Crystal	Symmetry	Theory	Result
InAl₇Pd₂Ce	Cm	PET-OMat-S (machine-learned potential)	Hill shear modulus 40.98 GPa; isotropic Young's modulus in the Voigt–Reuss–Hill (VRH) scheme 106.1 GPa; maximum phonon frequency at Γ (simulation cell) 339.9 cm^-1; energy of mixing ΔE_mix (reference states: CePd₂Al₈ and CePd₂In₈, both in space group C2/m) 29.16 meV per atom; Poisson's ratio (Hill) 0.295; polycrystalline P-wave velocity 5.140 km s⁻¹
GaPt₂Zr₂Sb	I4̄2d	PET-OMAD-S (machine-learned potential)	Hill shear modulus 62.83 GPa; isotropic Young's modulus in the Voigt–Reuss–Hill (VRH) scheme 164.3 GPa; C11 211.0 GPa; C12 110.3 GPa; C13 108.5 GPa; C33 207.2 GPa
ordered Al₀.₅In₀.₂₅Ga₀.₂₅N	I4̄	MACE-MPA-0 (machine-learned potential)	Hill shear modulus 95.07 GPa; isotropic Young's modulus in the Voigt–Reuss–Hill (VRH) scheme 241.8 GPa; energy of mixing ΔE_mix (reference states: In₃GaN₄ and Al₃GaN₄, both in space group I4̄2m) 14.3 meV per atom; Poisson's ratio (Hill) 0.272; estimated Vickers hardness (empirical correlation) 14.36 GPa; polycrystalline P-wave velocity 7.727 km s⁻¹
La4AgAuSi4	Cm	PET-OMAD-S (machine-learned potential)	Hill shear modulus 41.09 GPa; isotropic Young's modulus in the Voigt–Reuss–Hill (VRH) scheme 103.2 GPa; maximum phonon frequency at Γ (simulation cell) 400.1 cm^-1; energy of mixing ΔE_mix (reference states: La₂AgSi₂ and La₂AuSi₂, both in space group C2/m) -0.710 meV per atom; Poisson's ratio (Hill) 0.256; polycrystalline P-wave velocity 4.227 km s⁻¹